Calculated properties

* 2×2-reconstructed GaN(0001) surface with N adatoms and H coverage, neutral Mg atom on Ga's site, surface cell area 1.05 nm²: RPBE//r²SCAN+rVV10 (remark: r2SCAN+rVV10 missed its lab check; the polar slab has an unscreened field) energy of segregation to atomic layer 3 from atomic layer 5 (negative values favor segregation) -0.57 eV